DFT results

| Formula | Symmetry | System | Theory | Remark | Result |
|---|---|---|---|---|---|
| TaNbCr2Mo8 | C2/m | - | AM05 | - | D(E) averaged from about 0.4 eV below to about 0.4 eV above E_F 0.612 states/eV per atom |
| Rh4Co | C2/m | - | HSE06 | - | total magnetic moment per atom 0.6 μB/atom |
| ScPd7Ge2 | I4/mmm | - | SevenNet-l3i5 (machine-learned potential) | - | c44 41.34 GPa; Poisson's ratio (Hill) 0.372; polycrystalline longitudinal sound velocity 4.384 km s⁻¹; v_t (polycrystal) 1.977 km s⁻¹; θ_D from elastic constants 260.0 K |
| AgAu2VSe4 | P-42m | - | LDA | doubtful: it includes the strain energy of another functional's geometry | Au3VSe4–Ag3VSe4 mixing energy (P-43m endmembers as reference) 0.201 meV atom⁻¹ |
| PdUSb<sub>2</sub> | P4/nmm, #129 | neutral antisite U on the Pd sublattice, 32-atom simulation cell | mTASK | - | D(E) averaged from about 0.4 eV below to about 0.4 eV above E_F 0.737 states/eV per atom; spin polarization near the Fermi level 14.34 %; net spin magnetic moment per cell 4.846 μ_B; largest local magnetic moment (spin contribution) 2.990 μ_B |
| Rb2ReFCl5 | I4mm | neutral F vacancy (V_F), 36-atom simulation cell, with respect to the elemental phases | PBEsol | - | ΔE_f 4.5 eV |
| Sr2Pd4Ge3Si | P-4m2 | neutral antisite Ge on the Pd sublattice (Ge_Pd) (site 2 of 3), 30-atom simulation cell, with respect to the elemental phases | SOGGA | doubtful: it includes the strain energy of another functional's geometry | ΔE_f 0.4 eV |
| Sc5HfN4 | C2/m | - | PBEsol | - | E_f -1.7 eV per atom |